Calculated properties

PtAu4Ag4 in I4/mmm, (100) surface, 8.5 Å film | r2SCAN | density of states within about 0.2 eV of the Fermi energy: 0.284 states/eV per atom
Ag4Ca5Pd(110) in P4/mmm, no. 123, t_film = 10.2 Å | r2SCAN | density of states within about 0.2 eV of the Fermi energy: 0.548 states/eV per atom
MgRuO4 in P2/c, (001) surface, 12.6 Å film | PBEsol | specific surface energy: 1.17 J m⁻²
BaInPd(001) in C2/m, no. 12, t_film = 11.4 Å | HISS | density of states within about 0.2 eV of the Fermi energy: 0.481 states/eV per atom
pentatitanium trisilicide (Ti5Si3) in I4/mcm, no. 140, neutral C interstitial, 32-atom simulation cell, Si-rich chemical potentials | HSE06 (remark: doubtful: it includes the strain energy of another functional's geometry) | defect formation energy: 0.03 eV
AlO4W in C2/m, no. 12, substitutional Fe impurity at the Al site, 1 out of 8 | Hartree-Fock (remark: doubtful: the cells may differ in a second way, such as a distortion that only some of them made, so their differences needn't come from the stated change) | computed largest eigenvalue gap in the neighborhood of the Fermi level: 9.365 eV | computed HOMO-LUMO gap: 9.365 eV
GaNTi2 MAX phase, substitutional Au impurity at the Ga site, 1 out of 8 | HSE06 | substitutional energy: 0.43 eV
Ir3Co4Ag in P2/m, Fe substituting for Co (site 1 of 3), 1 in 16 | r2SCAN | density of states within about 0.4 eV of the Fermi energy: 0.876 states/eV per atom | degree of spin polarisation around EF: -53.44 % | total magnetic moment per cell: 39.71 Bohr magnetons | max. atomic spin moment ms: 3.257 Bohr magnetons